First-principles data

Cu₄Ti₃ [I4/mmm], -1% [001] uniaxial strain | HSE06 | magnetic moment 0.08 Bohr magnetons per atom
CoGa₂Se₄ [I4̄2m], +0.75% isotropic strain within the (001) plane | HISS | magnetic moment 0.00 Bohr magnetons per atom
I₆Sn₂V [C2/m] | r²SCAN | magnetic moment 0.33 Bohr magnetons per atom
CuO₃Si [Pmma], +1% isotropic strain within the (001) plane | r2SCAN-L (remark: not the ground state) | magnetic moment 0.20 Bohr magnetons per atom
Al₂Ru₇ [P3̄m1] | OFR2 | magnetic moment 0.21 Bohr magnetons per atom
O₇Si₂Ti₂ [C2/m] | TM | magnetic moment 0.18 Bohr magnetons per atom
Fe2Zn2Ge [P-3m1] | HSE06 | magnetic moment 1.07 Bohr magnetons per atom
AgCoSe₂ [I4̄2d] | HSEsol | magnetic moment 0.25 Bohr magnetons per atom
ZrTiVS6 [P3m1] | MGGAC | magnetic moment 0.11 Bohr magnetons per atom
ScRhNiLi [F-43m], on the lattice of ScRhNiZn | vdW-DF-cx | magnetic moment 0.00 Bohr magnetons per atom
BiH₄MoSr₄ [Cmmm] | HISS | magnetic moment 0.50 Bohr magnetons per atom
BaHO₂V [P4/mmm] | r2SCAN+SOC | magnetic moment 0.40 Bohr magnetons per atom
L12 Pd₃V | WC | magnetic moment 0.31 Bohr magnetons per atom
MnRu₂V [P4/mmm] | PBEsol | magnetic moment 0.88 Bohr magnetons per atom
AuNi₄ [R3̄m] | r²SCAN | magnetic moment 0.60 Bohr magnetons per atom
In₂NiS₄ [C2/m] | HSE06 | magnetic moment 0.00 Bohr magnetons per atom
Co3N [P6322], +1.5% uniaxial strain along [0001] | r²SCAN | magnetic moment 0.93 Bohr magnetons per atom
CdI2-type I₂V | GAM | magnetic moment 1.00 Bohr magnetons per atom
BaMo₂O₄ [I4₁/amd], in the CaMo₂O₄ lattice | HSE06 | magnetic moment 0.00 Bohr magnetons per atom
CoPb2I6 [C2/m] | HISS | magnetic moment 0.33 Bohr magnetons per atom
Co₂MgMn [P4/mmm], biaxially strained by -2.25% in the (001) plane, cell otherwise fixed | LDA | magnetic moment 0.83 Bohr magnetons per atom
FeMnSn₂ [Fm3̄m] | WC | magnetic moment 1.06 Bohr magnetons per atom
YCo2SiSb [I4mm] | HISS | magnetic moment 0.70 Bohr magnetons per atom
AlMnNb [P6₃/mmc], in the TiNbAl lattice | PBEsol | magnetic moment 0.79 Bohr magnetons per atom